DFT results

β-Si$_3$N$_4$(0001) terminated with 6.0 NH$_2$ and 6.0 NH groups per nm², reaction N-H* + N-HfCl3* → (N)2HfCl2* + HCl (later ligand exchange; following N-H* + HfCl4 → N-HfCl3* + HCl; the grafted Hf is bonded to one N and three NH2 of the surface), A = 1.50 nm² per surface cell
functional: r²SCAN+rVV10
remark: not checked against measurements
ΔE to the non-interacting products (reaction energy): 1.55 eV
ΔE(ads. products), pre-desorption reaction energy: 1.13 eV
desorption energy of the volatile product: 0.42 eV

hydrogen loss from adsorbed CH$_2$NH$_2$ (CH$_2$NH$_2$* → CHNH$_2$* + H*) on the Si/Ti-terminated C54-TiSi$_2$(131) slab with bulk axes a < b < c
functional: rev-vdW-DF2
remark: not checked against measurements
reaction energy with each species adsorbed separately: 0.10 eV

hydroxylated monoclinic ZrO2(-111), with 4.5 bridging OH per nm², reaction O-H* + InMe3 → O-InMe2* + CH4 (first ligand exchange), 1.33 nm² cell
functional: r²SCAN+rVV10
vacuum-aligned highest occupied eigenvalue of the initial slab: -6.53 eV
E$_{LUMO}$ − E$_{vac}$ of the slab before reaction: -2.10 eV
transition-state shift in the cell's outward dipole with respect to the surface before the reaction step: 0.07 e Å

atomic H adsorbed on chlorinated monoclinic HfO2(-111), with 2.3 terminal Cl and 6.9 bridging Cl per nm², coverage 0.76 per nm²
functional: ωB97M-V//r²SCAN+rVV10
remark: not checked against measurements
adsorption energy (negative if bound): -0.58 eV
adsorption energy per half H$_2$ molecule consumed, free H$_2$ as reference: 1.78 eV

monoclinic HfO$_2$ (P21/c) alloyed with Si at 6.25% of the metal sites, in-plane cell vectors of the polar phase's (111) plane scaled by 0% biaxial strain, own orientation of lowest energy, one special quasi-random Hf$_{30}$Si$_2$O$_{64}$ cell
functional: r²SCAN+rVV10
remark: the monoclinic phase is strongly distorted
V/N$_{cation}$: 34.61 Å^3
average biaxial film stress σ$_f$ (compressive negative): 3.7 GPa

2H-tungsten disulfide (P6$_3$/mmc), Pb replacing W, μ$_i$ = μ$_i$(pure element) for every species
functional: HSE
remark: a hybrid suits this metal reservoir poorly; not checked against measurements
defect formation energy at mid-gap: 6.88 eV
favored charge state for the Fermi level at the gap center: -1 e
E$_f$(q = -1, E$_F$ = E$_{VBM}$): 7.68 eV
E$_f$(q = -2, E$_F$ = E$_{VBM}$): 8.75 eV

aqueous equilibrium [TeO(OH)5]⁻ + C6H8O7 ⇌ [Te(C6H5O7)(OH)4]⁻ + 2 H2O, ligand, in any protonation state: citrate
functional: r²SCAN-D4/SMD//B3LYP-D4 with no outer waters
remark: not checked against measurements, and ωB97M-V/SMD's mean absolute error on binding constants is 8.1 log units
log10(K$_{eq}$) at T = 25 °C: 7.9

amorphous In2O3, O atom (bonded to 4 In at 2.16 to 2.25 Å), defect-free, quenched sample 3
functional: r²SCAN
remark: such values missed their lab check; a learned potential made the glass
C_Q(¹⁷O): -2.54 MHz
EFG tensor asymmetry: 0.60

polar orthorhombic (Pca21) Hf0.5Zr0.5O2 with Gd on 6.25% of the cation sites and Ta on 6.25% of the cation sites, stress-free, one quasi-random Hf14Zr14Gd2Ta2O64 cell, single domain, axis 1 the long one and 3 along the polarization as counted from fluorite
functional: DFT-LDA
remark: not checked against measurements
piezoelectric strain coefficient d$_{33}$: -3.3 pm/V
piezoelectric strain coefficient d$_{31}$: -1.2 pm/V
piezoelectric strain coefficient d$_{32}$: -2.2 pm/V
piezoelectric strain coefficient d$_{15}$: -1.7 pm/V
piezoelectric strain coefficient d$_{24}$: 8.9 pm/V
effective piezoelectric coefficient d33,f of a clamped film along c: -4.53 pm/V

4H-SiC:N (P63mc, [N] = 1.3×10²¹ cm⁻³, 2.78% of C sites), periodically repeated neutral dopants, h site coordinated by 4 Si, r2SCAN lattice constants of the pristine host, site symmetry 3m, no SOC
functional: TASK on r²SCAN geometries
remark: not checked against measurements; another form is close in energy, and other methods may prefer it
Fermi level position with respect to the conduction band edge (E$_F$ − E$_c$): 0.379 eV

the reaction NH2* → NH* + H* on Al-terminated Al3Ta(110)
functional: rev-vdW-DF2
remark: not checked against measurements
reaction energy with each species adsorbed separately: 0.35 eV

Al(acac)I2 adsorbed on Al/Co-terminated CoAl(110), acac: acetylacetonate
functional: detailed balance with unit sticking on r²SCAN+rVV10//rev-vdW-DF2
remark: the same calculation in rev-vdW-DF2 missed its lab check on binding energies; an adsorbate has partly split; some starts fell apart, so it may be short-lived; the slab's lower magnetic state isn't used
log10 of the desorption rate constant in s⁻¹ at 200 °C: -20.9
log10 of the desorption rate constant in s⁻¹ at 300 °C: -14.1
log10 of the desorption rate constant in s⁻¹ at 400 °C: -9.4

bare Mo(110), reaction Mo(CO)6 → Mo(CO)5* + CO* at a full inhibitor layer of trimethylamine (bound by NMe3 → C3H8N* + ½ H2; 3.3 per nm²), less one molecule per cell,, 1.54 nm² cell
functional: r²SCAN+rVV10
remark: not checked against measurements; the inhibitors move aside, over an unknown barrier
ΔE$_r$ for forming the adsorbed products from the non-interacting reactants: -5.07 eV

adsorbed CH$_3$C on the (110) surface of tungsten, in-plane cell area 1.14 nm²
functional: optB88-vdW//rev-vdW-DF2
remark: the surface itself rearranges; a forced packing, past saturation
average formation energy per adsorbate at a coverage of 14.1 nm⁻², relative to gas-phase CH$_4$ and H$_2$: 2.75 eV

low-density amorphous InGaZnO$_4$ (5.24 g/cm³), Zn atom (bonded to 4 O; 3.10 Å from the defect) at interstitial H (charge -1; as H on metal; nearest metals Ga at 1.6 Å, Zn at 3.1 Å, Zn at 3.2 Å, Ga at 3.2 Å and Zn at 3.3 Å)
functional: r²SCAN
remark: not checked against measurements; a learned potential made the glass; usually not the lowest form at this charge; without the cell's charged background, about 0.2 eV higher per unit of positive charge; with the core hole its sign may differ
initial-state Zn 1s core-level shift (CLS) from the mean Zn binding energy in the defect-free film: -0.16 eV
Zn 1s binding energy shift without final-state effects, relative to the same atom in the absence of the defect: 0.00 eV

gaseous CH3CH2CHOH
functional: ωB97M-V//ωB97X-D3(BJ)
remark: not checked against measurements
adiabatic ionization energy: 6.43 eV

amorphous SiO$_2$ with 4.1 OH per 100 Å² of surface, reaction C5H15N2Si* + H* → CH4 + C4H12N2Si* at a full inhibitor layer of tris(dimethylamino)(methyl)silane (bound by SiMe(NMe2)3 + H* → SiC5H15N2* + C2H7N; 1.4 per nm²), A = 1.45 nm² per cell
functional: transition-state theory on HSE06-D3(BJ)//r²SCAN+rVV10
remark: r2SCAN+rVV10 missed its lab check on layers' densities and losses; one patch of a glass that a learned potential made; the saddle may be that of another motion; the slab has a lower form
Arrhenius activation energy for the forward reaction (250 °C): 2.91 eV
decadic logarithm of the rate constant for the forward step in s⁻¹ at 250 °C: -14.0
log10 of the reverse rate constant in s⁻¹ at 250 °C: -19.1

gas-phase dissociation HfCp2(NH2)2⁺ → HfCp2(NH2) + NH2⁺
functional: ωB97M-V//ωB97X-D3(BJ)
remark: not checked against measurements
D(0 K): 7.60 eV

Ir(111), with a quarter layer of O in fcc hollows (2×2), Si atom (in ClSi; bonded to Cl, and to O and 2 Ir of the surface) of reacted SiH3Cl (split into ClSi (on Ir and O), 2 × H (on Ir) and OH (with O from the slab, with no bond to the surface)), coverage 0.98 per nm²
functional: PBEsol ΔSCF on r²SCAN+rVV10 geometries
remark: not checked against measurements; other products may be lower
shift in Si 2p3/2 binding energy from that of Si bonded to 3 H and Cl in SiH$_3$Cl vapor, after adding the surface's pre-adsorption work function: -1.33 eV

amorphous TiO2 with 4.1 OH per nm², MoCl5 adsorbed, 1.46 nm² cell, gas at 10 Pa
functional: transition-state theory on HSE06-D3(BJ)//r²SCAN+rVV10
remark: not checked against measurements; includes a surface proton's move; one patch of a glass that a learned potential made
base-10 logarithm of the equilibrium fractional coverage of the intact adsorbate at 250 °C, without reactions: -0.2

C on the O site of an amorphous HfO$_2$ film stacked between Ru(0001) electrodes, 1.3 Å from the terminating plane of the electrode at interface 1, local bonding 3 Hf + 1 Ru, density per area 10.5×10¹³ cm⁻²
functional: LAK
remark: one site in one model; the defect moves or rebonds away from this site; includes another atom's leaving its site; includes a wider rearrangement of the stack; far spins add noise; not checked against measurements
formation energy for an electron chemical potential equal to the electrode Fermi level, using graphite and gas-phase O$_2$ molecules as references: 4.11 eV

AlH$_2$(acetylacetonato) adsorbate on Al/Ir-terminated IrAl(110), acac: acetylacetonate
functional: rev-vdW-DF2
remark: a bond is so stretched that an adsorbate may be little more than its pieces
ΔE$_{ZPE}$,ads: 0.03 eV
Bader charge on the adsorbate (net): 0.91 e
adsorption-induced work function change at a coverage of one adsorbate per 1.02 nm²: -1.84 eV
maximum harmonic vibrational wavenumber of the adsorbate: 3120 cm-1

SiMe3(NMe2) adsorbed on a free sheet of graphene, coverage 0.77 per nm², intact
functional: r²SCAN+rVV10
remark: not checked against measurements
adsorption energy (negative if bound): -0.53 eV

gas-phase reaction InCl2(OtBu) → InCl(OtBu) + Cl
functional: ωB97M(2)//PBE0-D3(BJ)
remark: not checked against measurements
ΔH$_{diss}$(298 K) of the bond: 366.1 kJ/mol